When Ga3RuTi6 (space group P21/m) is calculated with DFT-r2SCAN, the electrons per atom (filled shells, Ga 4p) is 2.5 and the band centre from the Fermi level (filled shells, Ga 4p) is -2.80 eV. We ran DFT-r2SCAN on Nb4Ir5In (space group P4/mmm) and found that its electrons per atom (filled shells, Nb 4d) is 4.1, its band centre from the Fermi level (filled shells, Nb 4d) is -2.79 eV, its electrons per atom (filled shells, Ir 5d) is 7.9, its band centre from the Fermi level (filled shells, Ir 5d) is -3.15 eV, its electrons per atom (filled shells, In 5s) is 1.0 and its band centre from the Fermi level (filled shells, In 5s) is -7.10 eV. When Ti6PtN4 (space group Cmcm) is calculated with DFT-r2SCAN, the states at Fermi level with spin-orbit coupling is 0.45 per eV per atom and the cohesive energy with spin-orbit coupling is 6.40 eV/atom. We ran r²SCAN+rVV10 on Ba5O4 (space group I4/m) and found that its states at the Fermi level per eV per atom of its element (Ba 5d) is 0.47 and its states at the Fermi level per eV per atom of its element (O 2p) is 0.022. When Na3LiNiRuO6 (space group C2) is calculated with r²SCAN+U, the distance to the next valence band of its spin is 0.00 eV. We ran r²SCAN+U on TlFeAs2O8 (space group I-4m2) and found that its electron mass (in the ab plane) is 5.2 m_e and its electron mass (along c) is 3.7 m_e. We ran DFT-r2SCAN on Cu2IrSr (space group R3m) and found that its electrons per atom (filled shells, Ir 5d) is 8.6, its band centre from the Fermi level (filled shells, Ir 5d) is -2.28 eV, its electrons per atom (filled shells, Cu 3d) is 9.7 and its band centre from the Fermi level (filled shells, Cu 3d) is -3.01 eV. When CdK3B5O10 (space group P21/c) is calculated with DFT-r2SCAN, the nearest neighbours (B–O) is 1.33 Å, the nearest neighbours (Cd–O) is 2.15 Å and the nearest neighbours (K–O) is 2.61 Å. When RuAgF6 (space group F-43m) is calculated with DFT-r2SCAN, the nearest neighbours (Ru–F) is 1.87 Å and the nearest neighbours (Ag–F) is 2.78 Å. When Zn2SiO5 (space group Imm2) is calculated with DFT-r2SCAN, the electron mass (along b) is 0.52 m_e, the electron mass (along a) is 0.52 m_e and the electron mass (along c) is 0.57 m_e. When FeWV2 (space group Pmma) is calculated with DFT-r2SCAN, the reflectance (450 nm) is 56 %, the reflectance (550 nm) is 57 %, the reflectance (633 nm) is 61 % and the reflectance (650 nm) is 61 %. When Ag2Ba2SbAs (space group P-6m2) is calculated with DFT-HSE06, the computed band gap is 0.45 eV. When LaTcO4Br (space group C2/m) is calculated with DFT-HSE06, the computed band gap is 1.79 eV. When LaCe2Pd4Ge2Si2 (space group Immm) is calculated with DFT-r2SCAN, the mean Bader basin volume (La) is 22.3 Å³, the mean Bader basin volume (Ce) is 20.7 Å³, the mean Bader basin volume (Pd) is 21.4 Å³, the mean Bader basin volume (Ge) is 23.0 Å³ and the mean Bader basin volume (Si) is 15.0 Å³. When LaNI (space group C2/m) is calculated with r²SCAN+rVV10, the volume is 26.5 Å³/atom. We ran DFT-r2SCAN on the 99Ru Mössbauer resonance in RuHfSi (space group Ima2) and found that its mean isomer shift against Ru metal is -0.24 mm/s. When FeLi3Na2O4 (space group Pnnm) is calculated with r²SCAN+U shifted to the HSE06 gap, the refractive index at long wavelengths is 1.71, the electronic permittivity is 2.92, the refractive index at 589 nm is 1.74, the birefringence at long wavelengths is 0.021, the birefringence at 589 nm is 0.023 and the Abbe number is 29. When SnNi2Y4Ge4 (space group C2/m) is calculated with DFT-r2SCAN, the states at Fermi level with spin-orbit coupling is 0.41 per eV per atom. When CdCa3F8 (space group Pm-3m) is calculated with DFT-r2SCAN, the nearest neighbours (Ca–F) is 2.35 Å and the nearest neighbours (Cd–F) is 2.35 Å. When the 193Ir Mössbauer resonance in Ir2Rh6V (space group C2/m) is calculated with DFT-r2SCAN, the isomer shift against Ir metal (Ir) is 0.84 mm/s. We ran r²SCAN+rVV10 on CaAgTl2Cl5 (space group Cmc21) and found that its distance to the next valence band is 0.00 eV. We ran r²SCAN+U on AgCr2O6 (space group P-1) and found that its effective density of valence states at 300 K is 1.7e+20 per cm³, its distance to the next valence band of its spin is 0.06 eV and its distance to the valence top of the other spin is 0.85 eV. We ran DFT-r2SCAN on RhCo4 (space group I4/m) and found that its states at the Fermi level per eV per atom of its element (Co 3d) is 0.67 and its states at the Fermi level per eV per atom of its element (Rh 4d) is 0.59. We ran DFT-r2SCAN on Mo2ScYC3 (space group Cm) and found that its colour CIELAB (L*) is 73, its colour CIELAB (a*) is 1, its colour CIELAB (b*) is 1 and its colour CIELAB (C*) is 2.